Simulation summary

Within rev-vdW-DF2, La2Ni3IrSn4 (space group P-4m2) is found to have a N(E) within ~0.4 eV of E_F of 0.656 states/eV per atom.
Iridium-site iron (Fe(Ir)) (site 3 of 3) in orthorhombic Zr2Ir3Ni3 (space group Pmmm) (16.7% Fe doping) was studied in LDA, where its N(E) within ~0.4 eV of E_F equals 0.880 states/eV per atom, its spin polarisation near the Fermi level equals -18.35 %, its M_tot per cell equals 3.204 μ_B and its highest spin moment of any atom equals 2.147 μ_B.
Within r2SCAN+SOC, titanium-site scandium (Sc(Ti)) in tetragonal ordered Hf0.2Ti0.8C (space group I4/m) (on 1 of 12 sublattice sites) is found to have a N(E) within ~0.4 eV of E_F of 0.155 states/eV per atom.
Iron-site lead (Pb(Fe)) in L12-ordered Fe3Pt (on 1 of 24 sublattice sites) was studied in HSE06, where its N(E) within ~0.4 eV of E_F equals 0.372 states/eV per atom, its spin polarisation near the Fermi level equals -48.36 %, its M_tot per cell equals 73.66 μ_B and its highest spin moment of any atom equals 3.451 μ_B.
Vanadium-site zirconium (Zr(V)) (next to 3 Ge and 7 Si) in orthorhombic ordered VMoGe1.5Si2.5 (space group Amm2) (on 1 of 6 sublattice sites) was studied in r²SCAN, where its N(E) within ~0.4 eV of E_F equals 0.328 states/eV per atom.
Within HSE06, Mn4VPtC2 (space group Immm) is found to have a N(E) within ~0.4 eV of E_F of 0.492 states/eV per atom.
A neutral vacancy on the titanium sublattice (v(Ti)) in cubic TiV2 (space group Fd-3m) (24 atoms per supercell) was studied in WC, where its N(E) within ~0.4 eV of E_F equals 1.522 states/eV per atom.
Within GGA-PBEsol, Ta8VN9 (space group R3m) (close pair) is found to have a N(E) within ~0.4 eV of E_F of 0.088 states/eV per atom.
Within TM, orthorhombic Ir4Cu3Ni (space group Fmm2) is found to have a N(E) within ~0.4 eV of E_F of 1.024 states/eV per atom.
Zinc-site silver (Ag(Zn)) (next to 3 Au, 4 Pt and 5 Zn) in monoclinic Pt2AuZn6 (space group C2/m) (on 1 of 24 sublattice sites) was studied in HSE06, where its N(E) within ~0.4 eV of E_F equals 0.225 states/eV per atom.
A neutral vacancy on the silver sublattice (V(Ag)) (5-fold site) in triclinic Ag3As2O8 (space group P-1) (26 atoms per supercell) was studied in LDA, where its N(E) within ~0.4 eV of E_F equals 0.312 states/eV per atom.
Within GAM, tetragonal CaInN (space group P4/nmm) is found to have a N(E) within ~0.4 eV of E_F of 0.149 states/eV per atom.
Within r²SCAN, sulfur-site selenium (Se(S)) (next to 5 Cd and 1 Sn) in tetragonal Cd3SnS4 (space group P4/mmm) (on 1 of 16 sublattice sites) is found to have a N(E) within ~0.4 eV of E_F of 0.100 states/eV per atom.
Within r²SCAN, a neutral vacancy on the oxygen sublattice (V(O)) (site 2 of 3) in monoclinic La4Sb3O4 (space group C2) (33 atoms per supercell) is found to have a N(E) within ~0.4 eV of E_F of 0.213 states/eV per atom.
A neutral iron antisite on the palladium site (Fe(Pd)) in cubic Fe2Pd (space group Fd-3m) (24 atoms per supercell) was studied in GGA-PBEsol, where its N(E) within ~0.4 eV of E_F equals 0.905 states/eV per atom, its spin polarisation near the Fermi level equals -10.65 %, its M_tot per cell equals 40.66 μ_B and its highest spin moment of any atom equals 2.786 μ_B.
rhombohedral Fe3GaAl (space group R-3m) was studied in r²SCAN, where its N(E) within ~0.4 eV of E_F equals 0.518 states/eV per atom, its spin polarisation near the Fermi level equals -36.54 % and its highest spin moment of any atom equals 2.247 μ_B.
Within r²SCAN, YCuSi (space group P63/mmc) is found to have a N(E) within ~0.4 eV of E_F of 0.415 states/eV per atom.
Within HISS, monoclinic MgZr3Sc3Sn (space group Pm) is found to have a N(E) within ~0.4 eV of E_F of 0.867 states/eV per atom and an alloy formation enthalpy from the P-6m2 parent compounds MgZr6Sn and MgSc6Sn of 39.61 meV atom⁻¹.
Within HSE06, carbon-site phosphorus (P(C)) (next to 6 Ti) in rhombohedral HfTi4C2N3 (space group R3m) (on 1 of 8 sublattice sites) is found to have a N(E) within ~0.4 eV of E_F of 0.260 states/eV per atom.
Within GGA-PBEsol, tetragonal TiNb2Mo2Co (space group I4/mmm) is found to have a N(E) within ~0.4 eV of E_F of 0.857 states/eV per atom, a Voigt–Reuss–Hill shear modulus of 67.74 GPa, a Hill-averaged Young's modulus of 183.9 GPa, an alloy formation enthalpy from the P4/mmm parent compounds Ti3Mo2Co and Nb3Mo2Co of -37.22 meV atom⁻¹, a polycrystalline Poisson's ratio ν (Hill average) of 0.357 and a longitudinal acoustic velocity (polycrystalline average) of 5.880 km/s.
Sc2Pt4ZnSi3 (space group P-4m2) was studied in LDA, where its N(E) within ~0.4 eV of E_F equals 0.578 states/eV per atom.
Zn substituting for Ge in SrCo2GeP (space group I4mm) (1 in 5) was studied in BEEF-vdW, where its N(E) within ~0.4 eV of E_F equals 0.593 states/eV per atom.
A neutral manganese antisite on the boron site (Mn(B)) (next to 2 B, 2 Co, 4 Fe and 2 Mn) in orthorhombic MnFe6CoB4 (space group Cmm2) (36 atoms per supercell) was studied in HISS, where its N(E) within ~0.4 eV of E_F equals 0.229 states/eV per atom, its spin polarisation near the Fermi level equals -14.06 %, its M_tot per cell equals 62.58 μ_B and its highest spin moment of any atom equals 3.408 μ_B.
Within HSE06, a neutral vacancy on the scandium sublattice (v(Sc)) in tetragonal ScVAu4 (space group P4/mmm) (24 atoms per supercell) is found to have a N(E) within ~0.4 eV of E_F of 0.335 states/eV per atom, a spin polarisation near the Fermi level of -4.47 %, a M_tot per cell of 10.57 μ_B and a highest spin moment of any atom of 2.524 μ_B.